DFT results

Within r2SCAN, TiNi<sub>2</sub>Sb in Fm-3m, no. 225 is found to have a theoretical bandgap of 0.00 eV. VSn<sub>2</sub>O<sub>6</sub> in P4<sub>2</sub>/mnm, no. 136 was studied in LAK (remark: not the ground state), where its theoretical bandgap equals 0.96 eV.